At the PBEsol level, SrOsF6 (R-3m) shows a maximum local spin moment of 1.140 μB.
At the HSE06+D3(BJ) level, monoclinic C<sub>4</sub>H<sub>2</sub>N<sub>10</sub>O<sub>7</sub> (No. 7) (at 1.5 GPa) (remark: doubtful: the cell isn't fully relaxed) shows an average electron effective mass of 6.77 mₑ.
According to N12, ZnMoF6 (R-3) has a magnetic moment per atom of 0.25 μB/atom.
According to OFR2, trigonal Ta<sub>2</sub>MnS<sub>2</sub>Se<sub>4</sub> (No. 156) (no spin) has a near-Fermi-level density of states (DOS, window half-width ≈ 0.4 eV) of 0.745 states/eV per atom.
According to PBEsol, cubic NpMn<sub>2</sub> (No. 227) (remark: doubtful) has a density ρ of 14.55 g/cm³, an average nearest-neighbor distance of 2.549 Å, a cell length a of 6.816 Å and an average Mn-site bond length (6 nearest neighbors) of 2.410 Å.
According to PET-OMat-S (machine-learned potential), trigonal Ta<sub>4</sub>V<sub>6</sub>GaSi (No. 164) has an average volume per atom of 15.0 A^3/atom.
At the r2SCAN level, orthorhombic Ta<sub>11</sub>Cr (No. 65) (at 4 GPa) shows a longest center-to-vertex distance in the Cr coordination polyhedron of 2.780 Å and a (V − V<sub>0</sub>)/V<sub>0</sub> of -1.866 %.
At the PBEsol+DMFT level, tetragonal MnCoPd<sub>2</sub>Ge<sub>8</sub> (No. 107) (remark: not the ground state) shows a largest lasting magnetic moment of any d shell in the paramagnetic regime of 2.552 μB and a maximum equal-time d-shell moment of 2.966 μB.
At the MACE-MPA-0 (machine-learned potential) level, monoclinic Na<sub>2</sub>YSbO<sub>4</sub> (No. 10) shows a min. optical phonon freq. at Γ (imag. as negative) of -188.6 cm^-1.
At the PBEsol level, orthorhombic TiMoIrSi<sub>3</sub> (No. 38) shows a formation energy from the elements of -0.44 eV atom⁻¹.
At the r2SCAN level, tetragonal TiWRu<sub>3</sub>Co<sub>3</sub> (No. 115) (-1% biaxial strain in the (100) plane) shows a near-Fermi-level density of states (DOS, window half-width ≈ 0.2 eV) of 0.954 states/eV per atom, an energy relative to the unstrained structure of 2.725 meV atom⁻¹ and a ⟨σ<sub>∥</sub>⟩ (tension positive) of -3.501 GPa.
According to mBEEF, L12 TiPd<sub>3</sub> (No. 221) (-1.2% biaxial strain in the (111) plane) (remark: doubtful: the average over energy may be far from the value at the Fermi level itself, and can even change the other way) has a near-Fermi-level density of states (DOS, window half-width ≈ 0.2 eV) of 0.376 states/eV per atom and an average v<sub>F</sub> of 2.610 10⁵ m/s.